Si(111) surface with each topmost Si atom capped by one OH, surface Si atom (bonded to O and 3 Si; 1.7 Å below the surface's top heavy atom; one of 9 alike) by HSE06 ΔSCF on r2SCAN+rVV10 geometries (remark: an idealized termination) -> core-level Si 2p3/2 binding energy (from the vacuum level, calibrated to one measured line) 104.55 eV, core-level Si 2p3/2 binding-energy shift (relative to the substrate's own line) 0.76 eV